Simulation summary

hexagonal LiSc₂TaC₂ (space group P6₃/mmc, No. 194), non-spin-polarized / r²SCAN / volume 16.1 Å³/atom
double perovskite Cs₂AgInF₆ (space group Fm3̄m, No. 225) / HSE / calculated least direct gap 4.30 eV / density 5.21 g/cm³
CsRb2UF7 (space group P4/mbm) / r²SCAN / volume 20.8 Å³/atom
orthorhombic Mn₅Co₂Ga (space group Pmn2₁, No. 31) / r²SCAN / net moment 0.00 μB/atom
hexagonal TaBeB (space group P6₃/mmc, No. 194) / r²SCAN / net moment 0.00 μB/atom
ThNBr (space group P63/mmc), no spin / r2SCAN+rVV10 / energy of formation -1.88 eV/atom
TaReO6 (space group C2/m) / r2SCAN+rVV10 / energy of formation -2.23 eV/atom
hexagonal KZnP (space group P6̄m2, No. 187) / r2SCAN+rVV10 / net moment 0.00 μB/atom
RbBiMgPdO6 (space group P312) / r2SCAN+rVV10 / bulk modulus 54 GPa
monoclinic Be₅Nb₂SiN₈ (space group Pm, No. 6) / a learned potential, on a structure that the potential relaxed and DFT didn't / volume by a learned potential, on a structure that it relaxed and DFT didn't 9.17 Å³ per atom / formation energy by a learned potential, on a structure that it relaxed and DFT didn't -1.052 eV per atom / energy above rivals by a learned potential, on a structure that it relaxed and DFT didn't 138 meV per atom
rhombohedral Li₅Ba₂Sb₃ (space group R3m, No. 160) / HSEsol / volume 26.1 Å³/atom
tetragonal Ce₃Ni₂B₂N₃ (space group I4/mmm, No. 139) / GGA-PBE / bulk modulus 167 GPa